formula & case & method & remark & energy gained on bringing a Hf vacancy from far away to a neighbouring site [eV] \\
\hline
amorphous Hf$_{41}$Si$_{11}$N$_{48}$ with one Hf atom replaced by Na & averaged over sites & r2SCAN & not checked against measurements; a learned potential made the glass; sites were chosen for an easy hop of the host's atom & -0.31 \\